WC run on Cs₂MnCl₆ (space group Fm3̄m) finished: magnetic moment = 0.33 μ_B/atom
hybrid DFT (HSE06) run on Sc₄AgCu (space group P4/mmm) finished: magnetic moment = 0.38 μ_B/atom
HISS run on Co5NiGa6 (space group Cmmm), (010) surface, 12.0 Å film finished: magnetic moment = 0.65 μ_B/atom
hybrid DFT (HSE06) run on La₂ScTiO₆ (space group P2₁/c), (010)-oriented surface, 5.7 Å thin film finished: magnetic moment = 0.10 μ_B/atom
DFT-LDA run on GdNbO4 (space group C2/c) finished: magnetic moment = 1.17 μ_B/atom
DFT (PBEsol) run on Mn3Co (space group Fm-3m) (remark: doubtful) finished: magnetic moment = 1.41 μ_B/atom
DFT (r2SCAN) run on CrAl₃, (0001) film, approximately 9 Å thick, with In on the outermost Al sites finished: magnetic moment = 0.75 μ_B/atom
DFT (PBEsol) run on Fe₅CoNi₄ (space group P4/m), (110)-oriented surface, 7.9 Å thin film finished: magnetic moment = 1.78 μ_B/atom
DFT (PBEsol) run on CoCr₂Te₄, (001) film, slab thickness of about 12 Å, surface indexed in the ordered cell finished: magnetic moment = 1.01 μ_B/atom
hybrid DFT (HSE06) run on MnFe₂Ni₃ (space group Amm2), (110)-oriented surface, 6.1 Å thin film finished: magnetic moment = 2.07 μ_B/atom
DFT-LDA run on VIr₂ (space group I4₁/amd), (001)-oriented surface, 5.8 Å thin film finished: magnetic moment = 0.00 μ_B/atom
DFT (PBEsol) run on L12 MnPt₃, (311)-oriented surface, 7.0 Å thin film finished: magnetic moment = 1.09 μ_B/atom
HISS run on Sc₂TaNbGe₂, (001) film, approximately 15 Å thick, with Ti on the outermost Sc sites finished: magnetic moment = 0.36 μ_B/atom
DFT (r2SCAN) run on AlVNb₂O₈ (space group Cm) finished: magnetic moment = 0.17 μ_B/atom
r²SCAN+rVV10 run on CsScMnBr₆ (space group P312), (112̄0)-oriented surface, 13.6 Å thin film finished: magnetic moment = 0.56 μ_B/atom
hybrid DFT (HSE06) run on Fe₅Pt₃Pd₂ (space group P4/mmm), (110)-oriented surface, 7.6 Å thin film finished: magnetic moment = 1.86 μ_B/atom
DFT (r2SCAN) run on TiCr₂, (10-10) film, approximately 8 Å thick, with Mn on the outermost Cr sites (remark: doubtful) finished: magnetic moment = 0.27 μ_B/atom
LDA+U+SOC run on EuCdSn (space group P6₃mc) finished: magnetic moment = 2.33 μ_B/atom
hybrid DFT (HSE06) run on CoPt₂Cu, (110) film, thickness: approx. 8 Å finished: magnetic moment = 0.73 μ_B/atom
PBEsol+SOC run on Mn5Co (space group P-62m), (10-10) surface, 3.7 Å film (remark: doubtful) finished: magnetic moment = 1.07 μ_B/atom
DFT (r2SCAN) run on MnRhP (space group Pnma), (010)-oriented surface, 3.6 Å thin film finished: magnetic moment = 1.35 μ_B/atom
PBEsol+SOC run on Mn3Sb, (111) film, about 9 Å thick finished: magnetic moment = 1.66 μ_B/atom
DFT (PBEsol) run on BaMn₂Ge₂ (space group I4/mmm) finished: magnetic moment = 0.85 μ_B/atom
r²SCAN+SOC run on MnSe (space group P63mc) (remark: not the ground state) finished: magnetic moment = 2.50 μ_B/atom